[r2SCAN] monoclinic Nd3IrO7 (#14): mean Bader basin volume (Nd) = 16.3 Å³, mean Bader basin volume (Ir) = 11.6 Å³, mean Bader basin volume (O) = 13.3 Å³
[r2SCAN] Ca2FeIr3Ga4 (P-4m2): mean Bader basin volume (Ca) = 13.1 Å³, mean Bader basin volume (Fe) = 14.6 Å³, mean Bader basin volume (Ir) = 25.9 Å³, mean Bader basin volume (Ga) = 15.0 Å³
[r2SCAN+U] orthorhombic Sr2Mo2O5N (#47): mean Bader basin volume (Sr) = 16.1 Å³, mean Bader basin volume (Mo) = 9.7 Å³, mean Bader basin volume (O) = 12.5 Å³, mean Bader basin volume (N) = 13.4 Å³
[r2SCAN+rVV10] trigonal Rb3Bi2Br3Cl6 (#150): mean Bader basin volume (Rb) = 32.1 Å³, mean Bader basin volume (Bi) = 20.4 Å³, mean Bader basin volume (Br) = 40.6 Å³, mean Bader basin volume (Cl) = 37.0 Å³
[r2SCAN+rVV10] monoclinic K3NaTl2Br6 (#12): mean Bader basin volume (K) = 21.8 Å³, mean Bader basin volume (Na) = 10.6 Å³, mean Bader basin volume (Tl) = 32.7 Å³, mean Bader basin volume (Br) = 44.2 Å³
[r2SCAN+U] monoclinic BaCaVO(PO4)2 (#14): mean Bader basin volume (Ba) = 24.4 Å³, mean Bader basin volume (Ca) = 11.7 Å³, mean Bader basin volume (V) = 7.4 Å³, mean Bader basin volume (P) = 2.8 Å³, mean Bader basin volume (O) = 14.9 Å³
[r2SCAN] orthorhombic Ho2NiGe6 (#38): mean Bader basin volume (Ho) = 16.2 Å³, mean Bader basin volume (Ni) = 13.9 Å³, mean Bader basin volume (Ge) = 20.5 Å³
[r2SCAN] hexagonal Sc4InC2As (#187): mean Bader basin volume (Sc) = 10.7 Å³, mean Bader basin volume (In) = 34.2 Å³, mean Bader basin volume (C) = 18.0 Å³, mean Bader basin volume (As) = 26.6 Å³
[r2SCAN] rhombohedral ZrPt4Al3 (#166): mean Bader basin volume (Zr) = 13.6 Å³, mean Bader basin volume (Pt) = 24.3 Å³, mean Bader basin volume (Al) = 5.1 Å³
[r2SCAN] orthorhombic AgCrTiSe4 (#46): mean Bader basin volume (Ag) = 22.5 Å³, mean Bader basin volume (Cr) = 11.1 Å³, mean Bader basin volume (Ti) = 10.0 Å³, mean Bader basin volume (Se) = 28.3 Å³
[r2SCAN+rVV10] monoclinic Cu2SnTe2 (#15): mean Bader basin volume (Cu) = 16.0 Å³, mean Bader basin volume (Sn) = 24.5 Å³, mean Bader basin volume (Te) = 36.7 Å³
[r2SCAN] tetragonal YbSn (#123): mean Bader basin volume (Yb) = 18.1 Å³, mean Bader basin volume (Sn) = 34.7 Å³
[r2SCAN] orthorhombic CaMg6 (#62): mean Bader basin volume (Ca) = 17.9 Å³, mean Bader basin volume (Mg) = 20.2 Å³
[r2SCAN+U] trigonal Ba2Mn2F11 (#145): mean Bader basin volume (Ba) = 24.2 Å³, mean Bader basin volume (Mn) = 6.9 Å³, mean Bader basin volume (F) = 13.9 Å³
[r2SCAN+U] rhombohedral Sr9Ni7O21 (#167): mean Bader basin volume (Sr) = 15.9 Å³, mean Bader basin volume (Ni) = 7.8 Å³, mean Bader basin volume (O) = 12.7 Å³
[r2SCAN+rVV10] tetragonal C14H24FeKN8 (#87): mean Bader basin volume (K) = 22.5 Å³, mean Bader basin volume (Fe) = 7.8 Å³, mean Bader basin volume (C) = 9.4 Å³, mean Bader basin volume (N) = 18.3 Å³, mean Bader basin volume (H) = 5.8 Å³